Crystal & Space group & Method & Remark & Highest zone-center phonon frequency [cm⁻¹] \\
\hline
CdHg3SeTe3 & R3m, rhombohedral & DFT-r2SCAN & without LO-TO splitting & 165 \\